First-principles data

| compound | space group | method | formation enthalpy [eV/atom] |
|---|---|---|---|
| FrScTe2 | P6_3/mmc | DFT-LDA | -1.24 |
| Ge4Se2STe | Cmmm | SevenNet-l3i5 (machine-learned potential) | -0.16 |